DFT results

Vanadium (V, which isn't a vacancy) on Al's site in alpha-Al2O3 (space group R-3c) (in its lowest form at each charge) was studied in HSE06 (remark: not checked against measurements), where its relaxation volume (charge 0) equals 4.4 Å³.

The Sc-C pair (Sc_Hf–C_O) in monoclinic hafnium oxide (lowest-energy configuration for each charge state) was studied in DD-r2SCAN (remark: not checked against measurements), where its relaxation volume (charge +2, Fermi level at the valence band top) equals -3.6 Å³ and its relaxation volume (charge +2, Fermi level at the conduction band bottom) equals -1.1 Å³.